{"compound": "CoNi₃Si₈", "space_group": "Pmmm", "system": "+3.6% uniaxial strain along [001], other dimensions held", "method": "GFN1-xTB (tight binding)", "energy relative to the unstrained cell [meV/atom]": 7.871, "uniaxial stress, positive in tension [GPa]": 4.572}
{"compound": "InSe", "system": "ultrathin sheet, -0.5% biaxial strain in its plane", "method": "vdW-DF-cx", "energy relative to the unstrained cell [meV/atom]": 0.421, "mean in-plane stress, positive in tension [N/m]": -0.354}
{"compound": "SiO2", "space_group": "P6222", "system": "+2.4% shear strain between [0001] and [11-20]", "method": "Tersoff (force field)", "energy relative to the unstrained cell [meV/atom]": -0.478, "shear stress [GPa]": -0.172}
{"compound": "YAgSTe", "space_group": "Pmm2", "system": "-2% biaxial strain in the (001) plane", "method": "GGA-PBEsol", "energy relative to the unstrained cell [meV/atom]": 6.343, "mean in-plane stress, positive in tension [GPa]": -1.988}
{"compound": "GeBiSbTe₄", "space_group": "R3m", "system": "+1.6% biaxial strain in the (0001) plane", "method": "rVV10", "energy relative to the unstrained cell [meV/atom]": 3.327, "mean in-plane stress, positive in tension [GPa]": 0.939}
{"compound": "TiNi₄As₂", "space_group": "P4₂/mnm", "system": "+3% uniaxial strain along [110], other dimensions held", "method": "MACE-MPA-0 (machine-learned potential)", "energy relative to the unstrained cell [meV/atom]": 7.446, "uniaxial stress, positive in tension [GPa]": 5.828}
{"compound": "Fe₂CoAl", "space_group": "P4/mmm", "system": "+1.5% shear strain between [110] and [001]", "method": "MACE-MPA-0 (machine-learned potential)", "remark": "doubtful: it relaxed to a cell whose proportions differ from the given one's by over 8%", "energy relative to the unstrained cell [meV/atom]": 1.147, "shear stress [GPa]": 2.043}
{"compound": "cubic GaN", "system": "+0.75% uniaxial strain along [111]", "method": "MACE-MPA-0+D3(BJ) (machine-learned potential)", "energy relative to the unstrained cell [meV/atom]": 0.685, "uniaxial stress, positive in tension [GPa]": 2.566}
{"compound": "PbSnSeTe", "space_group": "P4/mmm", "system": "-1% uniaxial strain along [110]", "method": "PET-OMat-S (machine-learned potential)", "energy relative to the unstrained cell [meV/atom]": 1.079, "uniaxial stress, positive in tension [GPa]": -1.103}
{"compound": "YInGa2O6", "space_group": "Cm", "system": "+1.2% uniaxial strain along [100]", "method": "PET-OMAD-S (machine-learned potential)", "energy relative to the unstrained cell [meV/atom]": 0.593, "uniaxial stress, positive in tension [GPa]": 1.333}
{"compound": "nitratine (NaNO₃)", "system": "-1% biaxial strain in the (0001) plane", "method": "PET-MAD-S 1.6 (machine-learned potential)", "energy relative to the unstrained cell [meV/atom]": 0.554, "mean in-plane stress, positive in tension [GPa]": -0.747}
{"compound": "TiO₂", "space_group": "P3₁21", "system": "-0.8% uniaxial strain along [1-100]", "method": "MACE-MPA-0 (machine-learned potential)", "energy relative to the unstrained cell [meV/atom]": 0.163, "uniaxial stress, positive in tension [GPa]": -0.333}